DFT (r2SCAN) predicts that AlSc$_{4}$N$_{3}$ [P6$_{3}$/mmc] has a net moment of 0.00 μB per atom.
r2SCAN+rVV10 gives CuRbSiTe$_{2}$Se [C222$_{1}$] a net moment of 0.00 μB per atom.
hybrid DFT (HSE06) predicts that NbGaO$_{4}$ [C2/m] has a net moment of 0.00 μB per atom.
DFT (r2SCAN) predicts that Ta$_{3}$LiO$_{3}$ [Pm$\bar{3}$m] has a net moment of 0.00 μB per atom.
DFT (r2SCAN) predicts that Ti$_{13}$N$_{16}$ [I$\bar{4}$3m] has a net moment of 0.00 μB per atom.
DFT (r2SCAN) gives Sr2Ac4O5S3 [R-3m] a net moment of 0.00 μB per atom.
DFT (r2SCAN) predicts that chalcopyrite ZnGeN$_{2}$ has a net moment of 0.00 μB per atom.
DFT (r2SCAN) gives Nb$_{2}$CsO$_{4}$ [Pmm2] (remark: the magnetic order is undecided) a net moment of 0.04 μB per atom.